Tl3K2Br5 (C2/m, #12)
functional: r2SCAN+rVV10 shifted to the HSE06 gap
direct absorption edge (α = 1 μm⁻¹): 3.40 eV
calculated absorption onset energy minus bandgap: 0.21 eV
direct absorption edge (α = 10 μm⁻¹): 4.17 eV
absorption coefficient at 589 nm from direct transitions: 0.00 per μm
ideal solar cell efficiency η (thickness L = 0.5 μm, direct absorption): 1.5 %